First-principles data

- amorphous InGaZnO4, O atom (bonded to 2 Ga and 1 Zn; 1.77 Å from the defect) at interstitial H (charge -1; as a hydroxyl; nearest metals Ga at 2.5 Å, Ga at 2.7 Å, In at 2.8 Å, Ga at 3.2 Å and Zn at 3.2 Å): r2SCAN (remark: not checked against measurements; a learned potential made the glass; it may ionize in a larger cell; metals trap two of the electrons, and in HSE06 such forms are almost never as stable as charge +1; includes a lasting rearrangement of the glass; without the cell's charged background, about 0.2 eV higher per unit of positive charge; with the core hole its sign may differ) O 1s BE shift (initial state only) vs. mean O BE of the defect-free film 0.75 eV, defect-induced initial-state shift in the O 1s binding energy of the same atom 0.45 eV
- wz-Al0.67Sc0.33N with a cation-site B concentration of 16.7%, (0001) epitaxial film, -3% biaxial strain, alloy modeled by one Al24Sc16B8N48 SQS: LDA (remark: the same calculation in r2SCAN+rVV10 missed its lab check) optical dielectric constant normal to the c-axis 5.81, high-frequency dielectric constant parallel to the c axis 5.88